CuMnGaO4 in P4122 by r²SCAN+U => Cu 3d electron count per atom (filled states) 9.7, occupied Cu 3d band center relative to the valence band maximum -1.32 eV, Mn 3d electron count per atom (filled states) 4.8, occupied Mn 3d band center relative to the valence band maximum -5.13 eV, Ga 4s electron count per atom (filled states) 0.5, occupied Ga 4s band center relative to the valence band maximum -7.30 eV
Ho2Al in Pnma by r²SCAN => Ho 5d electron count per atom (filled states) 2.1, DOS-weighted average of E − EF over occupied Ho 5d states -1.59 eV, Al 3p electron count per atom (filled states) 2.4, DOS-weighted average of E − EF over occupied Al 3p states -1.83 eV
AgS3Br in P-1 by r²SCAN+rVV10 => Ag 4d electron count per atom (filled states) 9.9, occupied Ag 4d band center relative to the valence band maximum -3.27 eV, S 3p electron count per atom (filled states) 4.1, Br 4p electron count per atom (filled states) 5.5, occupied Br 4p band center relative to the valence band maximum -3.11 eV
ScTi2O5 in Cc by r²SCAN+U => Sc 3d electron count per atom (filled states) 1.2, occupied Sc 3d band center relative to the valence band maximum -5.49 eV, Ti 3d electron count per atom (filled states) 2.0, occupied Ti 3d band center relative to the valence band maximum -4.73 eV, O 2p electron count per atom (filled states) 5.0, occupied O 2p band center relative to the valence band maximum -5.04 eV
Sr4GeI4 in C2/m by r²SCAN+rVV10 => Ge 4s electron count per atom (filled states) 1.7, occupied Ge 4s band center relative to the valence band maximum -7.08 eV, Ge 4p electron count per atom (filled states) 4.6, occupied Ge 4p band center relative to the valence band maximum -0.71 eV, I 5p electron count per atom (filled states) 5.7, occupied I 5p band center relative to the valence band maximum -4.49 eV
La2YCu2Al7 in R-3m by r²SCAN => La 5d electron count per atom (filled states) 2.5, DOS-weighted average of E − EF over occupied La 5d states -2.06 eV, La 4f electron count per atom (filled states) 0.2, DOS-weighted average of E − EF over occupied La 4f states -1.32 eV, Y 4d electron count per atom (filled states) 2.1, DOS-weighted average of E − EF over occupied Y 4d states -2.15 eV
NaCoZnH6 in P312 by r²SCAN => Co 3d electron count per atom (filled states) 8.0, occupied Co 3d band center relative to the valence band maximum -0.95 eV, Zn 3d electron count per atom (filled states) 10, occupied Zn 3d band center relative to the valence band maximum -6.06 eV, H 1s electron count per atom (filled states) 1.4, occupied H 1s band center relative to the valence band maximum -3.54 eV
HfRu6P4 in P-6m2 by r²SCAN => Hf 5d electron count per atom (filled states) 2.9, DOS-weighted average of E − EF over occupied Hf 5d states -3.29 eV, Ru 4d electron count per atom (filled states) 7.3, DOS-weighted average of E − EF over occupied Ru 4d states -3.07 eV, P 3p electron count per atom (filled states) 3.4, DOS-weighted average of E − EF over occupied P 3p states -5.49 eV